Calculated properties

- YTiIrO6 (space group C2/c, #15): r2SCAN atomic volume 12 Å³ per atom
- Ti2GeSi3 (space group Pmmn, #59): r2SCAN atomic volume 15 Å³ per atom
- Mg2Pd3Au3 (space group Pmmm): r2SCAN atomic volume 16 Å³ per atom
- LaTi2Fe9 (space group R-3m): r2SCAN atomic volume 14 Å³ per atom